First-principles data

Al2Ge2O7 (space group C2/c)
functional: PBEsol
E_f: -2.33 eV atom⁻¹